Computed values

Task: estimate the PET-OMat-S (machine-learned potential) result for CoPt3Si4 in Pm ((001)-plane biaxial strain: +1.5%).
Answer: V/N 14.6 Å^3/atom

Task: estimate the LDA result for HfMn2O6Ti in R3.
Answer: maximum atom-resolved spin moment 4.041 Bohr magnetons